Mg2RuIr5B2 [P4/mbm]
functional: r2SCAN
formation energy: -0.37 eV/atom

ZrTa2Nb [P4/mmm]
functional: r2SCAN
C11: 233 GPa
C12: 101 GPa
C13: 122 GPa
C33: 204 GPa
C44: 43.0 GPa
C66: 40.0 GPa

Y3Au4 [R-3]
functional: r2SCAN
C15: -1.5 GPa

Zr3Ag4 [I4/mmm]
functional: r2SCAN
largest sphere-integrated spin magnetic moment: 0.32 Bohr magnetons